Calculated properties

Q: What does DFT (PBE) give for the (10-10) surface plane of w-AlN (slab thickness = 8.1 Å) (remark: doubtful: it includes the strain energy of another functional's geometry)?
A: The specific surface energy is 2.18 J/m2.

Task: estimate the HSE06@PBE result for a neutral hydrogen monovacancy in β-AlH3 (periodic cell with 64 atoms) (remark: doubtful).
Answer: total spin moment per cell 1 μ_B

Q: What does r2SCAN meta-GGA give for a neutral yttrium monovacancy in C15 Ir2Y (space group Fd-3m) (periodic cell with 24 atoms) (remark: doubtful: the average over energy may be far from the value at the Fermi level itself, and can even change the other way)?
A: The DOS near EF (about ±0.4 eV) is 0.721 states/eV per atom.

Task: estimate the DFT-LDA result for zinc incorporated on the cobalt sublattice in Co2Cu (space group P-3m1) (substitution level 1/18) (remark: doubtful: it includes the strain energy of another functional's geometry).
Answer: substitution energy E_sub -0.14 eV

Task: estimate the PET-OMAD-S (machine-learned potential) result for aluminum incorporated on the germanium sublattice in ordered Ge0.2Si0.8 (space group C2/m) (substitution level 1/6).
Answer: substitution energy E_sub 0.68 eV

Q: What does r²SCAN+rVV10 give for the (111) surface plane of vacancy-ordered double perovskite Br6K2Pt (space group Fm-3m) (slab thickness = 6.1 Å)?
A: The EA is 4.82 eV.

Task: estimate the r2SCAN meta-GGA result for sulfur incorporated on the nitrogen sublattice (next to 4 In) in ordered In0.5Al0.5N (space group P3m1) (25% S doping).
Answer: a 3.349 angstrom, c-axis length 12.06 angstrom, ⟨dNN⟩ (dopant site, 4-fold coordination) 2.555 angstrom and relative change in volume per atom 13.10 %

Task: estimate the r2SCAN meta-GGA result for the (11-20) surface of AlB2P2As (space group P3m1) (10.0 Å film).
Answer: theoretical band gap 0.00 eV

Task: estimate the DFT (PBE) result for GeLaO5Y (space group Pc).
Answer: enthalpy of formation -2.87 eV per atom

Q: What does DFT (PBE) give for bcc Fe (space group Im-3m)?
A: The a is 2.829 angstrom, the mass density is 8.194 g/cc, the average nearest-neighbor distance is 2.450 angstrom and the shortest interatomic distance is 2.450 angstrom.
Experimentally, it has a = 2.86 Å (bcc, 298 K) and a density of 7.86 g/cm³ (pure).

Q: What does PBE+rVV10L give for AlLa2O12Sc3Y2 (space group P-4) (remark: doubtful)?
A: The mh* (harmonic average over directions) is 1.017 m0.

Q: What does DFT (PBE) give for the (0001) surface plane of Re (space group P63/mmc) (slab thickness = 11.2 Å)?
A: The E_vac − EF is 5.06 eV.
In experiments on Re (hcp, P63/mmc), the work function is 5.5 eV ((0001) face, highest reported value).